Simulation summary

With r2SCAN meta-GGA, we obtain for In3PAsSb in #156 a lowest Γ-point phonon frequency excluding acoustic modes (imaginary reported as negative) of 26.48 cm^-1. Calculations on Ga2AlNSb2 in #119 with PET-OMat-S (machine-learned potential) yield a lowest Γ-point phonon frequency excluding acoustic modes (imaginary reported as negative) of -226.1 cm^-1. With DFT (PBEsol), we obtain for Be3ZnO4 in I-42m a lowest Γ-point phonon frequency excluding acoustic modes (imaginary reported as negative) of 244.2 cm^-1, a lattice thermal conductivity at 300 K, averaged over x, y and z of 41.60 W/m·K, a κ_lat ⊥ c at 300 K of 41.32 W/m·K, a c-axis phonon thermal conductivity κph at T = 300 K of 42.15 W/m·K and an orientation-averaged phonon thermal conductivity at 300 K for isotopically pure material of 43.88 W/m·K. With DFT (PBEsol), we obtain for In2Si2O7 in C2/m (+2% uniaxial strain along [001], other dimensions held) a lowest Γ-point phonon frequency excluding acoustic modes (imaginary reported as negative) of 105.9 cm^-1. With PET-OMat-S (machine-learned potential), we obtain for Ca2TiGeO6 in #225 a lowest Γ-point phonon frequency excluding acoustic modes (imaginary reported as negative) of -188.3 cm^-1. Calculations on LaAgSSe in #166 with MACE-MPA-0 (machine-learned potential) yield a lowest Γ-point phonon frequency excluding acoustic modes (imaginary reported as negative) of 33.60 cm^-1. With HSE06 hybrid DFT, we obtain for the In-Co compound In4Co in #139 a lowest Γ-point phonon frequency excluding acoustic modes (imaginary reported as negative) of 20.96 cm^-1. With DFT (PBEsol), we obtain for strontium superoxide in #10 a lowest Γ-point phonon frequency excluding acoustic modes (imaginary reported as negative) of 20.17 cm^-1. Calculations on Li2GeSeTe in #11 with SevenNet-0 (machine-learned potential) yield a lowest Γ-point phonon frequency excluding acoustic modes (imaginary reported as negative) of 22.39 cm^-1. Calculations on open-framework elemental silicon (Si24) in #63 (+2.25% shear, axes [010] and [001]) with r2SCAN meta-GGA yield a lowest Γ-point phonon frequency excluding acoustic modes (imaginary reported as negative) of 58.95 cm^-1. With rVV10, we obtain for GeSi3C3Sn in #25 a lowest Γ-point phonon frequency excluding acoustic modes (imaginary reported as negative) of 61.69 cm^-1. Calculations on SrTl2O2 in R-3m with DFT-LDA yield a lowest Γ-point phonon frequency excluding acoustic modes (imaginary reported as negative) of 41.46 cm^-1. With HSE06 hybrid DFT, we obtain for Cu3Au-type NbIr3 (ε_biax = +2.25% in the (001) plane, all other strains zero) (remark: doubtful: differences from other cells or methods may come from unequal k-meshes, smearings or other settings) a lowest Γ-point phonon frequency excluding acoustic modes (imaginary reported as negative) of 121.1 cm^-1. Calculations on silicon(IV) selenide in #43 with MACE-MPA-0 (machine-learned potential) yield a lowest Γ-point phonon frequency excluding acoustic modes (imaginary reported as negative) of 23.94 cm^-1. With PET-MAD-S 1.6 (machine-learned potential), we obtain for TlScCl2F4 in #12 a lowest Γ-point phonon frequency excluding acoustic modes (imaginary reported as negative) of 64.01 cm^-1. With r2SCAN meta-GGA, we obtain for the beryllium mercury telluride BeHg4Te5 in #82 a lowest Γ-point phonon frequency excluding acoustic modes (imaginary reported as negative) of 24.37 cm^-1. Calculations on Sr2AsCl in R-3m with DFT (PBEsol) yield a lowest Γ-point phonon frequency excluding acoustic modes (imaginary reported as negative) of 87.11 cm^-1. Calculations on rock-salt indium mononitride (under uniaxial strain of +0.5% in the [111] direction) with GFN1-xTB (tight binding) yield a lowest Γ-point phonon frequency excluding acoustic modes (imaginary reported as negative) of 255.1 cm^-1. Calculations on the strontium copper nitride Sr2CuN2 in #139 with DFT (PBEsol) yield a lowest Γ-point phonon frequency excluding acoustic modes (imaginary reported as negative) of 108.7 cm^-1, an ab-plane electron-phonon resistivity at 300 K of 28.23 μΩ cm, an e-ph resistivity at 300 K (I ∥ c) of 77.07 μΩ cm, an electron-phonon interaction constant lambda of 0.225 and a 300 K electron mean free path of 6.036 nm. With r²SCAN+D3(BJ), we obtain for the zirconium tin platinum sulfide Zr2Sn2PtS10 in #164 (at a pressure of 1.5 GPa) a lowest Γ-point phonon frequency excluding acoustic modes (imaginary reported as negative) of 19.51 cm^-1. With DFT (PBEsol), we obtain for Na2Fe2OSe2 in #139 a lowest Γ-point phonon frequency excluding acoustic modes (imaginary reported as negative) of -55.39 cm^-1. With MACE-MPA-0 (machine-learned potential), we obtain for Al2In2PAsSb2 in #8 a lowest Γ-point phonon frequency excluding acoustic modes (imaginary reported as negative) of 42.10 cm^-1. Calculations on Ni2CuIn3 in P-3m1 with PET-OMat-S (machine-learned potential) yield a lowest Γ-point phonon frequency excluding acoustic modes (imaginary reported as negative) of 65.63 cm^-1. With HSE06 hybrid DFT, we obtain for the lithium lanthanum gallium oxide Li2LaGaO4 in #121 a lowest Γ-point phonon frequency excluding acoustic modes (imaginary reported as negative) of 159.5 cm^-1.